DFT results

| crystal | system | functional | remark | distance from the attacked La to the leaving O [Å] | distance from the attacked La to the molecule's O [Å] | distance from the molecule's O to the transferred H [Å] | distance from the leaving O to the transferred H [Å] |
|---|---|---|---|---|---|---|---|
| vitreous La<sub>2</sub>O<sub>3</sub> | reaction La-O + H2O → La-OH + H-O of one molecule with one La-O bond, at one 2.34 Å bond picked as typical, with the attacked La bonded to 7 O, and the leaving O to 4 La at angles of 96°, 102° and 102° to the bond, with the molecule beside it, before it reacts | r2SCAN+rVV10 | a learned potential made the glass; other bonds change too | 2.43 | 2.77 | 1.04 | 1.42 |